Calculated properties

When an O atom (neighbours Ga at 1.90 Å (which has 5 O), In at 2.09 Å (6 O), In at 2.10 Å (5 O); 2.55 Å from the defect) at an O vacancy (charge +2; the missing O was bonded to 2 In and 1 Zn; nearest metals Zn at 2.1 Å, In at 2.2 Å, In at 2.4 Å, Ga at 3.1 Å and Ga at 3.4 Å) in a-InGaZnO<sub>4</sub> is calculated with HSE06 on r2SCAN geometries (remark: such values missed their lab check; a learned potential made the glass), the oxygen-17 quadrupolar coupling C_Q is 4.58 MHz and the electric field gradient asymmetry parameter is 0.82.